DFT results

DFT-r2SCAN gives InBAs₂ (R3m, No. 160) a ρ_calc of 5.496 g/cm3, a mean nearest-neighbour (NN) spacing of 2.232 angstrom, an a-axis length of 3.841 angstrom, a c-axis lattice parameter of 19.54 angstrom and an average As-site bond length (first coordination sphere) of 2.242 angstrom.

DFT-PBEsol predicts that Cd₄SSeTe₂ (Cm, No. 8) has an a-axis length of 14.63 angstrom, a lattice constant b of 4.400 angstrom, a c-axis lattice parameter of 7.624 angstrom, a ρ_calc of 5.608 g/cm3, a mean nearest-neighbour (NN) spacing of 2.626 angstrom and a β angle of the conventional unit cell of 100.0 degrees.

rev-vdW-DF2 predicts that WTi (P2₁/m, No. 11) has an electronic density of states near the Fermi level (within about 0.2 eV) of 1.210 states/eV per atom and a Fermi velocity averaged over the Fermi surface of 3.315 10⁵ m/s.

DFT-PBE predicts that TaLi₇S₆ (R3, No. 146) has a theoretical direct band gap of 1.323 eV.